Computed values

HSE06 on r2SCAN geometries predicts that an O atom (bonded to 2 In, 1 Ga and 1 Zn; 3.72 Å from the defect) at interstitial H (charge -1; as H on metal; nearest metals Ga at 1.6 Å, Ga at 2.0 Å, Ga at 2.8 Å, Zn at 3.3 Å and In at 3.4 Å) in amorphous InGaZnO4 of low density (4.75 g/cm³) (remark: such values missed their lab check; a learned potential made the glass; usually not the lowest form at this charge) has a quadrupole coupling C_Q of ¹⁷O of 1.28 MHz.